Ru(cyclo-CCHCHCHCHCH)* → Ru* + cyclo-CCHCHCHCHCH* on Ru(10-11) by harmonic transition-state theory on r2SCAN+rVV10//rev-vdW-DF2 (remark: the same calculation in rev-vdW-DF2 missed its lab check on barriers) => log10 of the forward rate constant in s⁻¹ (200 °C) 7.7, log10 of the forward rate constant in s⁻¹ (300 °C) 8.7, log10 of the forward rate constant in s⁻¹ (400 °C) 9.4, log10 of the backward rate constant in s⁻¹ (300 °C, per site at unit coverages) 7.0